Calculated properties

Calculations on Ga at the Al position (13-fold site) in phi-Mn3Al10 (1 out of 20) with PBEsol yield an electronic density of states near the Fermi level (within about 0.4 eV) of 0.521 states/eV per atom, a spin polarization near the Fermi level of 8.46 %, a M_tot per cell of 3.873 μ_B and a largest single-site spin moment (m_max) of 0.868 μ_B. With PBEsol, we obtain for Pd8Si2P (P-1) an electronic density of states near the Fermi level (within about 0.4 eV) of 0.320 states/eV per atom.